Calculated properties

Ta3NbCo8Ga4 (space group Pm-3m), spins alternating (111) planes / r2SCAN meta-GGA / net spin moment 0.00 μB/atom
Y-V-Ni compound YVNi4 (space group F-43m) / DFT-LDA (remark: not the ground state) / net spin moment 0.36 μB/atom
MnPd3Ni4 (space group I4/mmm) / r2SCAN meta-GGA / net spin moment 0.99 μB/atom
sodium lithium molybdenum oxide NaLi2MoO4 (space group I-42m) / LAK / net spin moment 0.12 μB/atom
Ta-Co compound TaCo7 (space group Fm-3m) / r2SCAN meta-GGA / net spin moment 1.21 μB/atom
Mn2IrRh2PtAl2 (space group P-4m2), ordered, space group P-4m2, 33% unlike pairs / HSEsol / net spin moment 1.18 μB/atom
FePt3Ni12 (space group P4/mmm), at 4 GPa / DFT (PBEsol) / net spin moment 0.71 μB/atom
orthorhombic BiFeO3 / DFT (PBEsol) (remark: not the ground state) / net spin moment 0.68 μB/atom [experimental value: BiFeO3 (perovskite): saturation moment per atom 0.01 μB (in a saturating field, 5 K, weak ferromagnetism of canted antiferromagnet, epitaxial film, SQUID magnetometry)]
CuAu-I-type PtMn, +0.75% [100] uniaxial strain / DFT (PBEsol) / net spin moment 0.00 μB/atom
Pb2MnWO6 (space group P21/c) / TM (remark: not the ground state) / net spin moment 0.50 μB/atom
Cu-Mn-Ga compound Cu2MnGa (space group Fm-3m) / WC / net spin moment 0.88 μB/atom
calcium chromium oxide Ca3Cr2O7 (space group I4/mmm) / r2SCAN+rVV10 (remark: not the ground state) / net spin moment 0.33 μB/atom
Ti-Co-Ni compound TiCo3Ni2 (space group Amm2), fixed FeCo3Ni2 cell / HSE06 hybrid DFT / net spin moment 0.97 μB/atom
zirconium manganese sulfide Zr2MnS4 (space group Fd-3m), (001)-layered antiferromagnetic order / r2SCAN meta-GGA / net spin moment 0.00 μB/atom
magnesium manganese oxide Mg6MnO8 (space group Fm-3m), -1% [001] uniaxial strain / PBE0-1/3 / net spin moment 0.20 μB/atom
TiFe3In2 (space group P4/mmm) / r2SCAN meta-GGA (remark: doubtful) / net spin moment 1.06 μB/atom